With vdW-DF2, we obtain for AuAg3Nb (Cm) a formation enthalpy of 0.2 eV atom⁻¹.
With WC, we obtain for AlIn4N2As3 (R3m) (remark: doubtful: it includes the strain energy of another functional's geometry) a formation enthalpy of 0.0 eV atom⁻¹.